Simulation summary

Crystal  Symmetry  Theory  Minimum nearest-neighbour distance [angstrom]
monoclinic MgPb2SnSe4  C2/m  DFT (r2SCAN)  2.809